DFT results

Calculations on triclinic As2F12Pd (P-1) with r2SCAN+rVV10 yield a ΔH_f of -2.14 eV per atom. Calculations on a random alloy of V0.5Mn0.5O2 (Pnma) with r2SCAN+U yield a ΔH_f of -2.12 eV per atom. Calculations on monoclinic scandium zirconium nitride (ScZr5N4) (C2/m) with r²SCAN yield a ΔH_f of -1.60 eV per atom. With r2SCAN+U, we obtain for a random alloy of YTi0.5Al0.5O3 (Pnma) a ΔH_f of -3.64 eV per atom. With r²SCAN, we obtain for CsRb3KHg (P21/m) a ΔH_f of -0.07 eV per atom. With r2SCAN+rVV10, we obtain for BaCa3I8 (R-3m) a ΔH_f of -1.87 eV per atom. Calculations on Ca2IrZn (R3m) with r2SCAN+rVV10 yield a ΔH_f of -0.32 eV per atom. With r2SCAN+U, we obtain for a configurationally random alloy of ZnCr0.5V1.5O4 (I4_1/a) a ΔH_f of -2.32 eV per atom. With r2SCAN+U, we obtain for a configurationally random alloy of CaSn0.375V0.625O3 (Pnma) a ΔH_f of -2.79 eV per atom. With r²SCAN, we obtain for a configurationally random alloy of Ta0.75Sc0.25CoGe (Pnma) a ΔH_f of -0.43 eV per atom. Calculations on triclinic cerium hafnium oxide (CeHf3O8) (P-1) with r²SCAN yield a ΔH_f of -3.72 eV per atom. Calculations on β-AlCaF6Na with r²SCAN yield a ΔH_f of -3.83 eV per atom. With r²SCAN, we obtain for a configurationally random alloy of Zr0.375Ti0.625O2 (Pbca) a ΔH_f of -3.43 eV per atom. With r2SCAN+rVV10, we obtain for ZrNbSe4 (C2/m) a ΔH_f of -1.23 eV per atom. Calculations on a configurationally random alloy of Ru0.067Ga0.933Sb (F-43m) with r2SCAN+rVV10 yield a ΔH_f of -0.14 eV per atom. With r2SCAN+U, we obtain for MnInO3 (P63/mmc) a ΔH_f of -1.97 eV per atom. With r2SCAN+rVV10, we obtain for orthorhombic barium phosphide (Ba5P4) (Cmce) a ΔH_f of -1.29 eV per atom. With r²SCAN, we obtain for trigonal titanium niobium carbide (TiNbC) (P3m1) a ΔH_f of -0.63 eV per atom. With r²SCAN, we obtain for rhombohedral calcium gold aluminum germanide (CaAuAl4Ge2) (R-3m) a ΔH_f of -0.48 eV per atom. Calculations on a random alloy of Hf3GeSi (P4/mbm) with r²SCAN yield a ΔH_f of -0.80 eV per atom. Calculations on orthorhombic BF4Rb (Pnma) with r²SCAN yield a ΔH_f of -3.25 eV per atom. When it is measured, the formation enthalpy is -1880 kJ/mol. With r²SCAN, we obtain for a configurationally random alloy of Cu0.9Ag0.1GaO2 (R-3m) a ΔH_f of -1.50 eV per atom. Calculations on hexagonal CGeV2 (P6_3/mmc) with r²SCAN yield a ΔH_f of -0.54 eV per atom. With r²SCAN, we obtain for rhombohedral zirconium niobium carbide (ZrNb3C4) (R-3m) a ΔH_f of -0.74 eV per atom.